Computed values

cobalt monosilicide in P213, freestanding 0.76-nm-thick (111)-oriented thin film, 12-layer film with dissimilar terminations: Co on top, cut 0.71 Å above the Si layer below it, 3 N/nm² adsorbed as an ordered layer on the top surface / PBEsol on rescaled r²SCAN geometries (remark: functionals differ widely on its moments) / max. site magnetic moment 0.41 μB / minimum atomic magnetic moment m_min (negative when opposite to the largest moment) -0.23 μB / Σμ_i over all atoms in the 25-atom cell 0.73 μB
ruthenium monoaluminide in Pm-3m, O adatom on the (110) surface, ideal unreconstructed (5 4 -1) vicinal, 10.9 Å terraces, steps running along [1-11], O decorating the step at a linear density of 1/10.3 Å⁻¹ and bonded to 1 Al and 1 Ru, all at the step edge / RPBE on rescaled PBEsol geometries (remark: not checked against measurements) / relative energy ΔE with respect to the most favorable terrace site -0.15 eV
ferroelectric orthorhombic (Pca2_1) Hf0.5Zr0.5O2(001) sandwiched between short-circuited Si-terminated CoSi2(001) electrodes, 8 cation planes thick, ordered alloy, fluorite-type CoSi2 strained to fit the film, abrupt single-domain model, polarization counted from cubic fluorite, with 1/2 H added for each outermost cation at its top interface, polarized toward the top interface / r²SCAN+rVV10 (remark: not checked against measurements; the electrode is strained by up to 5.1%) / change in conduction band offset at the top electrode relative to the stoichiometric interface -0.53 eV
NiSi(010) (clean surface, Pnma indexing, b = shortest axis), Cl atom (bonded to W, and to Ni of the surface; one of 2 alike) of intact adsorbed WCl5, adsorbate coverage of 0.89 per nm² / r²SCAN on r²SCAN+rVV10 geometries (remark: the thin slab distorts; the surface is metastable, as it has a lower form; at best metastable, as a reacted form is lower) / ground-state partial charge on Cl from Bader analysis -0.55 e / Bader charge of Cl with the core hole (hole charge included) -0.03 e / number of electrons gained by the adsorbate on core-hole formation from Bader analysis, which overestimates the charge transfer 0.60
interstitial H in amorphous Ga-Zn oxide (Ga:Zn = 1:1), 162-atom sample no. 4 / HSE06 + transition-state theory with r²SCAN prefactors (remark: a learned potential made the glass; the activation energy is too high, to judge by measurements) / log10 D (cm²/s) at 100 °C, EF at the CBM, with trapping in charge state -1 -16.3 / log10 D (cm²/s) at 200 °C, EF at the CBM, with trapping in charge state -1 -13.1 / log10 D (cm²/s) at 300 °C, EF at the CBM, with trapping in charge state -1 -11.0 / log10 D (cm²/s) at 400 °C, EF at the CBM, with trapping in charge state -1 -9.7
Hf(HN(CH3)2)(N(CH3)2)2(NH2)Cp adsorbed on Hf/N-terminated HfN(100) / optB88-vdW//rev-vdW-DF2 (remark: the same calculation in rev-vdW-DF2 missed its lab check) / E_f (vs. Hf(s), CH4(g), NH3(g), H2(g)) 4.70 eV
o-hafnium(IV) oxide in Pca21, H_i–La_Hf complex, most stable configuration of each charge state / HSE06 (remark: not checked against measurements) / relaxation volume ΔV_rel of the -2 charge state, Fermi energy at the valence band edge 16.1 Å³ / charge-state -2 relaxation volume, Fermi level pinned to the conduction band edge 13.3 Å³ / rate of change of the formation energy with equibiaxial tensile strain in (001), charge -2, Fermi level at the top of the valence band -222 meV/% / formation energy strain slope, uniaxial tension ∥ [100], q = -2, EF − E_VBM = 0 -38 meV/%
hafnium zirconate in Pc, V_O–W_Hf complex, polar orthorhombic phase, Hf and Zr in alternate (001) planes, charge 0, spin 1, on the O site with 2 Hf and 2 Zr at a mean 2.19 Å, about C1 symmetry, nucleus: Hf with 6 O at 2.01 to 2.22 Å, 3.52 Å from the atom with the most spin / HSE06 / ∫(ρ↑ − ρ↓) dV over the atom's Voronoi cell -0.021 electrons / local p-channel spin population (PAW-sphere projection) -0.001 electrons / d-projected spin magnetization within the atom's PAW sphere -0.006 electrons
hafnon (hafnium(IV) silicate), V_O–P_Si complex, charge -3, atom: P with 1 O at 1.71 Å and 2 Hf at 2.42 to 2.56 Å, part of the defect / r2SCAN / ground-state q_Bader(P) -0.04 e
Al(N(CH3)2)(dmap) adsorbed on Al-terminated Ni2Al3(10-11), dmap: 1-dimethylamino-2-propoxide / RPBE//rev-vdW-DF2 (remark: the same calculation in rev-vdW-DF2 missed its lab check) / E_f [Al(s)/CH4(g)/H2O(g)/NH3(g)/H2(g) references] 5.88 eV
corundum (aluminum(III) oxide), Ca_Al center, charge +2, spin 3/2, about C3 symmetry, nucleus: Ca with 6 O at 2.16 to 2.27 Å, part of the defect, 4.12 Å from the atom with the most spin / PBEsol on HSE06 geometries (remark: the ground state is unsure) / ⁴³Ca nuclear quadrupole coupling constant -1.75 MHz / ∫(ρ↑ − ρ↓) dV over the atom's Voronoi cell 0.041 electrons
gaseous Co(NH2)(iPr-amd)⁺, quintet, cation of: amido(N,N'-diisopropylacetamidinato)cobalt / ωB97M-V//ωB97X-D3(BJ) (remark: the triplet is spin-contaminated, so the true gap may differ much; a ground state's spin is unsure) / triplet–quintet electronic energy gap, E(triplet) − E(quintet) 0.04 eV
sinoite (disilicon dinitride oxide), O_N center, spin magnetic moments of 1 and 0 μB in charge states 0 and -1, respectively, metastable in charge state -1 / HISS + one-dimensional multiphonon theory with HSE06 coupling (remark: one charge is never the lowest (negative U); such values missed their lab check badly, and real capture can be far faster) / direct NMP electron capture cross section, 300 K, charge state 0 7.2e-15 cm²
amorphous Ga-Zn-O with Ga:Zn = 2:1, Ga atom (bonded to 4 O; 3.50 Å from the defect) at interstitial H (charge -1; as H on metal; nearest metals Ga at 1.6 Å, Zn at 1.8 Å, Zn at 3.0 Å, Ga at 3.4 Å and Ga at 3.4 Å) / r2SCAN (remark: such values missed their lab check; a learned potential made the glass; usually not the lowest form at this charge) / ⁷¹Ga C_Q 18.2 MHz / electric-field-gradient (EFG) asymmetry η 0.86
a regular Al-O bond near the interface of amorphous Al2O3 on monolayer MoS2, 2.1 Å into the amorphous Al2O3 from interface 1, total charge 0, reaction: Al-O + H2 → Al-H + H-O / r²SCAN+rVV10 (remark: one path at one site in one model; may include a change elsewhere in the stack; the end differs between HSE06 and r2SCAN; not checked against measurements) / reverse activation energy 0.45 eV / energy of the final state relative to the initial state 1.31 eV
CH3CH(CH3)NC(CH2)NCH(CH3)CH3* → CH3CH(CH3)NC(CH2)NC(CH3)CH3* + H* on Al/Cu-terminated η2-CuAl(001) (axes b < c < a) / r²SCAN+rVV10//rev-vdW-DF2 (remark: not checked against measurements) / energy of reaction with all species adsorbed separately 0.84 eV
unsupported 6-cation-layer (111) slab cleaved from ferroelectric o-ZrO2 (Pca21), P along c, 1 × (+OH⁻ positive face, +H⁺ negative face), 2 Y-for-Zr substitution and 1 V_O per 46 Å² surface cell, dopants in the inner middle layers / one-shot HSE06 on r²SCAN+rVV10 orbitals and geometries (remark: not checked against measurements; sensitive to the arrangement of H; the k-mesh can miss a band edge) / ionization potential E_vac − E_VBM at the positively polarized surface 7.30 eV / ionization potential of the negatively polarized surface 6.26 eV / E_vac − E_CBM at the positive polar face 2.38 eV / electron affinity E_vac − EC on the side with negative bound polarization charge 1.34 eV / calculated bandgap energy (counting any surface states) 4.9 eV
barium and niobium co-doped Hf0.5Zr0.5O2, monoclinic P21/c polymorph, 6.25% and 12.5% of cation sites respectively, zero external stress, random alloy modelled by one Hf13Zr13Nb4Ba2O64 SQS / LDA (remark: not checked against measurements; the monoclinic phase is strongly distorted) / smallest of the three pseudocubic lattice parameters 5.109 Å / median of the three pseudocubic lattice parameters 5.182 Å / length of the longest pseudocubic cell edge 5.239 Å
single Pt adatom on monolayer MoS2 under 3% of biaxial tension / r²SCAN+rVV10 (remark: this method missed its lab check on barriers) / ΔE_hop, easy direction 0.669 eV
amorphous-phase GeSe, reaction Ge-Se + HCl → Ge-Cl + H-Se of one molecule with one Ge-Se bond, at one 2.4 Å bond picked as typical, with the attacked Ge bonded to 2 Se and 2 Ge, and the leaving Se to 2 Ge at an angle of 96° to the bond, at the transition state / r²SCAN+rVV10 (remark: a learned potential made the glass; other bonds change too; the highest of 2 saddles; the attacked bond doesn't fully break) / q_Bader(attacked Ge) 0.52 e / Bader charge on the leaving Se atom -0.14 e / Bader effective charge of the Cl atom originating from the molecule -0.62 e / partial charge (Bader) on the transferred H 0.02 e
N/Mo(111) penetration TS, N coverage 9.7 nm⁻² (5 per cell), least strongly bound atom between its lowest-energy surface and subsurface (depth ≤ 2.15 Å) sites, others stay on the surface / rev-vdW-DF2 (remark: the layer reconstructs the surface, and other reconstructions may be lower; a whole plane shifted sideways, so it may depend on the slab's size; the saddle leads to a state with another adatom moved) / perpendicular height of nitrogen measured from the outermost atoms of the clean surface -2.34 Å / r(N–nearest Mo) 1.99 Å / minimum separation between this N and the remaining N adatoms 3.30 Å / Bader charge on N -1.43 e
a shorted capacitor of polar (Pca21) Hf0.5Zr0.5O2 (001) between Ti-ended TiN(111) electrodes, 8 cation planes thick, ordered alloy, rock-salt TiN strained to fit the film, abrupt single-domain model, polarization counted from cubic fluorite, with Pt in place of the metal of the electrode's first plane at its top interface, polarized toward the top interface / RPBE on r²SCAN+rVV10 geometries (remark: the same calculation in HSE06 missed its lab check; an electrode reconstructed) / electron Schottky barrier height with polarization pointing away from the interface 0.99 eV / n-type Schottky barrier with polarisation pointing towards the interface 2.57 eV / hole barrier Φh at the interface with negative bound polarization charge 3.21 eV / p-type Schottky barrier with polarisation pointing towards the interface 1.63 eV
uncoated rutile-phase SnO2(110), ordered monolayer of the carboxylic acid C12H22O2 (R-COOH → RCOO* + H*, R = undec-10-enyl, H* on a surface anion), Γ = 2.33 molecules nm⁻², 1/cell / r²SCAN+rVV10 on rev-vdW-DF2 geometries (remark: this kind of calculation missed its lab check; sensitive to the slab's thickness; such changes were mostly too negative) / work function shift ΔΦ on coating (vacuum-level step, excluding band bending) -2.01 eV
rock salt magnesium monoxide, Pb_Mg center, charge state +2, free-carrier scattering neglected, defect concentration 1 × 10²⁰ cm⁻³ / PBEsol (partly with r²SCAN force constants) + T-matrix and Boltzmann transport (remark: the same calculation in r2SCAN missed its lab check on dopants that give free carriers; the defect's scattering is probably a little low) / lattice thermal conductivity κL at 300 K including only the force-constant perturbation of the defect 45.5 W/m·K
clean In0.5Ga0.5As(110), O atom (bonded to C, and to Ga of the surface; accepting an H bond from O) of intact adsorbed acetylacetone (enol), adsorbate coverage of 0.69 per nm² / r²SCAN ΔSCF on r²SCAN+rVV10 geometries (remark: its lab check passed, but had no case like this; the alloy is an ordered stand-in; less sure, as electrons probably drifted into a level that the hole pulls down) / binding energy Eb of the oxygen 1s level with respect to the vacuum level of the surface without adsorbates (calibrated to one measured line) 537.39 eV
reaction Ni(CH2CHCH2)(Cp)* → Ni(Cp)* + CH2CHCH2* on Ni-terminated δ-Ni2Si(100) (axes b < a < c) precovered with 5.7 CH3 per nm², periodic surface cell of 1.05 square nanometres / optB88-vdW//rev-vdW-DF2 (remark: the same calculation in rev-vdW-DF2 missed its lab check on clean surfaces' barriers; the layer rearranges into a higher form than its reference, and a lower one may exist) / energy barrier for the surface reaction from the adsorbed initial state 1.19 eV / apparent activation barrier, referenced to the gas-phase reactant 0.32 eV
gas-phase protolysis Cu(dmap)2 + CH3CH(CH3)OH → Cu(CH3CH(CH3)O)(dmap) + Hdmap, Hdmap: 1-dimethylamino-2-propanol, dmap: 1-dimethylamino-2-propoxide / transition-state theory with Eckart tunneling on PW6B95-D3(BJ)//ωB97X-D3(BJ) (remark: the same calculation in ωB97M-V missed its lab check on rates; in ωB97M-V at 300 °C it's limited by the products' separation, so only an upper bound; overstated, as the saddle lies below the reactants) / log10 k at 100 °C (high-pressure limit, k in cm³ molecule⁻¹ s⁻¹) -19.6 / log10 k at 200 °C (high-pressure limit, k in cm³ molecule⁻¹ s⁻¹) -17.2 / log10 k at 300 °C (high-pressure limit, k in cm³ molecule⁻¹ s⁻¹) -16.1 / log10 k at 400 °C (high-pressure limit, k in cm³ molecule⁻¹ s⁻¹) -16.0
amorphous In-Ga-Zn-O (In:Ga:Zn = 5:1:3), In atom (bonded to 6 O at 2.16 to 2.30 Å), quenched sample no. 6, free of defects / HSE06 on r²SCAN geometries (remark: such values missed their lab check, which had only other elements; a learned potential made the glass) / nuclear quadrupole interaction constant C_Q(¹¹⁵In) -155 MHz
clean W(110), surface W atom (bonded to H and 10 W, and to C of the adsorbate; level with the adsorbate-free surface's top heavy atom; one of 2 alike) beside the adsorbed product of the step GaMe3 → GaMe2* + Me*, adsorbate coverage of 0.88 per nm² / r²SCAN+rVV10 (remark: the product may have lower forms) / bonded W–H distance 2.21 Å / length of the shortest tungsten–tungsten bond 2.70 Å / maximum W–W bond length 3.15 Å / W–C bond length to the adsorbate 2.42 Å
4H-SiC in P63mc, B on C's site next to B on Si's site, 4H polytype, charge 0, on the C site with 4 Si at 1.89 Å and the Si site with 4 C at 1.89 to 1.90 Å, atom: C with 1 B at 1.64 Å and 3 Si at 1.92 to 1.93 Å, 1.6 Å from the defect / PBEsol ΔSCF on r²SCAN geometries (remark: such values missed their lab check) / C 1s XPS chemical shift vs. the equivalent site in the defect-free crystal 0.25 eV / C 1s core-level shift with respect to the site-averaged pristine bulk value 0.28 eV
PtF6 + (CH3)3CNH2 → Pt((CH3)3CNH)F5 + HF (protonolysis, gas phase) / transition-state theory with Eckart tunneling on PBE0-D3(BJ)//ωB97X-D3(BJ) (remark: the same calculation in ωB97M-V missed its lab check on rates; in ωB97M-V at 300 °C it's limited by collisions, so only an upper bound; overstated, as the saddle lies below the reactants; strong spin-orbit coupling is left out) / log10 k at 100 °C (high-pressure limit, k in cm³ molecule⁻¹ s⁻¹) -9.5 / log10 k at 200 °C (high-pressure limit, k in cm³ molecule⁻¹ s⁻¹) -9.5 / log10 k at 300 °C (high-pressure limit, k in cm³ molecule⁻¹ s⁻¹) -9.4 / log10 k at 400 °C (high-pressure limit, k in cm³ molecule⁻¹ s⁻¹) -9.4
diplatinum silicide in I4/mmm, free-standing [001] nanowire (d = 0.63 nm), 12 atoms/cell, cell formula Pt8Si4, 300 K, I ∥ wire axis / PBEsol on rescaled r²SCAN geometries (remark: not checked against measurements) / ballistic conductance Gb 2.98 G₀ / ballistic electrical conductance divided by cross-section area 0.747 ×10¹⁵ S/m² / ballistic conductance per area normalized to the bulk value 0.745 / CRTA conductivity divided by the bulk value at identical τ 0.239